First-principles data

the gas-phase dissociative ionization e⁻ + Ru(EtCp)Et → Ru(EtCp)⁺ + C2H5 + 2 e⁻ by ωB97M-V//ωB97X-D3(BJ) (remark: not checked against measurements) -> E<sub>th</sub> (thermochemical, 0 K) 8.65 eV
MgO (Fm-3m), recoiling O atom, bonded to 6 Mg, 184-atom cell at 0 K, kicked about 3° off [110], 44° from pointing at a bonded neighbour, on a line that passes 0.2 Å from the O atom 3.0 Å ahead, one trajectory after a recoil of 20.6 eV by r2SCAN molecular dynamics -> E<sub>kin</sub> of the PKA at 2.87 fs 19.25 eV, E<sub>kin</sub> of the PKA at 3.61 fs 18.43 eV, E<sub>kin</sub> of the PKA at 5.95 fs 14.70 eV, E<sub>kin</sub> of the PKA at 8.65 fs 9.82 eV, E<sub>kin</sub> of the PKA at 13.38 fs 4.83 eV, E<sub>kin</sub> of the PKA at 18.23 fs 2.79 eV
low-density a-InGaZnO<sub>4</sub> model with ρ = 4.75 g·cm⁻³, O atom (bonded to 2 In and 1 Zn; 3.38 Å from the defect) at an O vacancy holding two H (charge +2; as one H on metal and a hydroxyl; the missing O was bonded to 2 In and 1 Ga; nearest metals Ga at 1.7 Å, In at 2.0 Å, In at 2.4 Å, Ga at 3.3 Å and Zn at 3.8 Å) by LAK on r2SCAN geometries (remark: such values missed their lab check; a learned potential made the glass) -> electric quadrupole coupling constant C_Q of the O-17 nucleus 3.76 MHz
rutile-type TiO<sub>2</sub> with 2 Zr substituted for Ti per 8 formula units, one quasi-random cell, stress-free, space group P1, the ideal rutile cell's axes a ≤ b, single domain at 0 K and fixed strain by PBEsol (remark: the same calculation in r2SCAN+rVV10 missed its lab check; seems to include a switch that may be irreversible; the cell is polar, so this may be a frozen ferroelectric's response; undoped rutile TiO2 comes out much too soft) -> large-signal ε<sub>r</sub> (E ∥ b, ±1 MV/cm) 294, b-axis induced polarization at E = 1 MV/cm (stiffer bias polarity) 10.68 μC cm⁻², stored energy density at 1 MV/cm along the b axis for the stiffer field polarity 5.30 J/cm³, field-induced polarization at 1 MV/cm along b in the softer sense 41.28 μC cm⁻², charged energy density for a b-axis field of 1 MV/cm with the dielectrically softer polarity 6.16 J/cm³
gaseous WCp(CO), name: carbonyl(cyclopentadienyl)tungsten by B2GP-PLYP-D3(BJ)//ωB97X-D3(BJ) (remark: a ground state's spin is unsure) -> ΔE<sub>elec</sub> (doublet − sextet) -0.29 eV, ΔE<sub>elec</sub> (quartet − sextet) 0.20 eV
clean W(110), inhibitor layer of diethyl disulfide (bound by Et2S2 → 2 C2H5S*), 1.48 nm² supercell by RPBE//r2SCAN+rVV10 (remark: r2SCAN+rVV10 missed its lab check on layers' densities and losses) -> ΔE<sub>rxn</sub> per added molecule, 0 → 0.7 nm⁻² -3.64 eV, ΔE<sub>rxn</sub> per added molecule, 0.7 → 1.3 nm⁻² -3.36 eV, ΔE<sub>rxn</sub> per added molecule, 1.3 → 2 nm⁻² -2.88 eV, ΔE<sub>rxn</sub> per added molecule, 2 → 2.7 nm⁻² -1.37 eV, ΔE<sub>rxn</sub> per added molecule, 2.7 → 3.4 nm⁻² 0.34 eV
the aqueous cleavage of the Si-O bond of SiH2(OSiH3)-OSiH3 (a cluster model of hydrogen silsesquioxane) by water (helped by H3PO4), 3 further explicit waters, etchant at 1 mol/L, associative path by PBE0-D3(BJ)/SMD//B3LYP-D4 (remark: this method missed its lab check) -> Gibbs free energy of the reactant complex relative to the separated reactants at 25 °C 32.7 kJ/mol, Gibbs activation energy ΔG‡ of TS1 measured from the separate reactants (3 H transfers with formation of the Si-O bond, 25 °C) 70.7 kJ/mol, free energy of the adduct intermediate relative to the isolated reactants at 25 °C 67.6 kJ/mol, ΔG(separated reactants → product complex) at 25 °C 30.9 kJ/mol
bare Cu(111), reaction [C2H5O]* + HfCl4 → Cl* + [C2H5O]HfCl3 at a full inhibitor layer of ethanol (bound by EtOH → C2H5O* + ½ H2; 4.7 per nm²), 1.48 nm² cell, gas at 10 Pa by transition-state theory on r2SCAN+rVV10 (remark: not checked against measurements; a lower path may exist; from a constrained structure, not a true saddle; the top may be a constrained point on the way into the layer; with estimated vibrations) -> base-10 logarithm of the Arrhenius A factor for reaction from the adsorbed precursor state in s⁻¹ at 250 °C 13.6, log10 k<sub>fwd</sub> (k<sub>fwd</sub> in s⁻¹, adsorbed reactant) at 250 °C 10.2
gaseous Ge(SH), name: (sulfanyl)germanium by ωB97M-V without VV10//ωB97X-D3(BJ) (remark: not checked against measurements) -> mean electronic polarisability at zero frequency 8.95 Å³
the gas-phase ion-pair formation e⁻ + Zn(OH)(Me-amd) → Zn(OH)⁻ + Me-amd⁺ (rearranged) + e⁻, Me-amd: N,N'-dimethylacetamidinato by PBE0-D3(BJ)//ωB97X-D3(BJ) (remark: not checked against measurements) -> E<sub>th</sub> (thermochemical, 0 K) 10.23 eV
bare Mo(110), reaction MoO2Br2 → MoOBr2* + O*, 1.12 nm² cell by rev-vdW-DF2//r2SCAN+rVV10 (remark: r2SCAN+rVV10 missed its lab check on barriers; a higher saddle may lie on the way; a structure isn't fully relaxed; an unconfirmed saddle; the adsorbed molecule has a nearly broken bond) -> activation energy from the adsorbed state 0.10 eV
reaction Ru(PhEt)* → Ru* + PhEt* on Ru(10-15), PhEt: ethylbenzene by harmonic transition-state theory on optB88-vdW//rev-vdW-DF2 (remark: the same calculation in rev-vdW-DF2 missed its lab check on barriers; the barrier may be too low, as DFT didn't follow the whole path) -> 200 °C forward rate constant, log10(k/s⁻¹) 3.4, 300 °C forward rate constant, log10(k/s⁻¹) 5.0, 400 °C forward rate constant, log10(k/s⁻¹) 6.2, log10 k<sub>b</sub> (s⁻¹ per site, unit coverages) at 300 °C 6.5
CH<sub>3</sub>CHCH<sub>2</sub> adsorbed on Rh(111) with a precoverage of 4.0 CH<sub>3</sub>C nm⁻², surface cell area 1.01 nm² by rev-vdW-DF2 -> net atoms-in-molecules (AIM) charge of the adsorbate -0.08 e, work-function difference between the surface with and without the adsorbate -0.27 eV, wavenumber of the stiffest harmonic adsorbate mode 3034 1/cm
homogeneous gas-phase silylation step Zn(C<sub>2</sub>H<sub>5</sub>)<sub>2</sub> + SiH<sub>4</sub> → Zn(C<sub>2</sub>H<sub>5</sub>)(SiH<sub>3</sub>) + C<sub>2</sub>H<sub>6</sub> by transition-state theory with Eckart tunneling on ωB97M-V//ωB97X-D3(BJ) (remark: not checked against measurements) -> decadic logarithm of the fraction of reactive collisions in the infinite-pressure limit at 100 °C -27.1, decadic logarithm of the fraction of reactive collisions in the infinite-pressure limit at 200 °C -22.2, decadic logarithm of the fraction of reactive collisions in the infinite-pressure limit at 300 °C -19.0, decadic logarithm of the fraction of reactive collisions in the infinite-pressure limit at 400 °C -16.7
an isolated pair of neutral He atoms, lowest electronic state found, relative to the separate atoms by scalar-relativistic PBE0 (remark: the same calculation in r2SCAN missed its lab check on noble gases' repulsion below 80 eV) -> two-body interaction energy at 0.6 Å separation 18.50 eV, two-body interaction energy at 0.7 Å separation 12.68 eV, two-body interaction energy at 0.8 Å separation 8.639 eV, two-body interaction energy at 0.9 Å separation 5.842 eV, two-body interaction energy at 1 Å separation 3.923 eV, two-body interaction energy at 1.1 Å separation 2.617 eV
gaseous RuBr2, name: ruthenium dibromide by ωB97M-V//ωB97X-D3(BJ) -> spin multiplicity of the ground state 5